According to rigid-ion Morse (force field), ordered Mg₀.₂₅Zn₀.₇₅O (P3m1) ((0001) in-plane biaxial strain of +0.5%) has a strain energy of 0.298 meV per atom and an average in-plane stress (σxx + σyy)/2 (tensile > 0) of 0.810 GPa.
According to PET-MAD-S 1.6 (machine-learned potential), ZrTaC2 (P4/mmm) (+1.6% biaxial strain in the (001) plane) has a strain energy of 10.94 meV per atom and an average in-plane stress (σxx + σyy)/2 (tensile > 0) of 8.755 GPa.
According to DFT (r2SCAN), AlN (F4̄3m) ((111) in-plane biaxial strain of +2%) has a strain energy of 13.10 meV per atom and an average in-plane stress (σxx + σyy)/2 (tensile > 0) of 9.719 GPa.
According to PW91, AlBN₂ (Cm) ((001) plane strained biaxially by +1%, remaining dimensions unchanged) has a strain energy of 2.995 meV per atom and an average in-plane stress (σxx + σyy)/2 (tensile > 0) of 5.237 GPa.
According to DFT (r2SCAN), Pb3CdTe4 (Imma) (-0.8% biaxial strain in the (100) plane) has a strain energy of 1.775 meV per atom and an average in-plane stress (σxx + σyy)/2 (tensile > 0) of -1.009 GPa.
At the PET-OMAD-S (machine-learned potential) level, 3C-SiC (F-43m) (-1.5% uniaxial strain along [001]) shows a strain energy of 2.109 meV per atom and a σ_uniaxial (tensile > 0) of -4.321 GPa.
At the SevenNet-l3i5 (machine-learned potential) level, ZrMoN₂ (P3̄m1) ((112̄0) plane strained biaxially by +3%, remaining dimensions unchanged) shows a strain energy of 44.31 meV per atom and an average in-plane stress (σxx + σyy)/2 (tensile > 0) of 18.85 GPa.
According to DFT (r2SCAN), GeC (P3m1) ((0001) in-plane biaxial strain of -1.5%) has a strain energy of 8.783 meV per atom and an average in-plane stress (σxx + σyy)/2 (tensile > 0) of -8.144 GPa.
At the rigid-ion Morse (force field) level, ordered Mg₀.₅Zn₀.₅O (R3̄m) ((0001) in-plane biaxial strain of -0.75%) shows a strain energy of 1.239 meV per atom and an average in-plane stress (σxx + σyy)/2 (tensile > 0) of -2.876 GPa.
At the PET-OMat-S (machine-learned potential) level, a 2D slab of InSbTe₃ (+0.75% in-plane biaxial strain) shows a strain energy of 0.817 meV per atom and a mean in-plane stress (σxx + σyy)/2 (negative in compression) of 0.537 N/m.
At the SevenNet-0+D3(BJ) (machine-learned potential) level, orthorhombic tridymite (SiO₂) (C222₁) (under uniaxial strain of +3% in the [010] direction, other dimensions fixed) shows a strain energy of 3.290 meV per atom and a σ_uniaxial (tensile > 0) of 2.436 GPa.
At the GFN1-xTB (tight binding) level, ordered W₀.₈₇₅Mo₀.₁₂₅ (P4̄m2) (uniaxial [110] strain of +3%) shows a strain energy of 6.881 meV per atom and a σ_uniaxial (tensile > 0) of 3.828 GPa.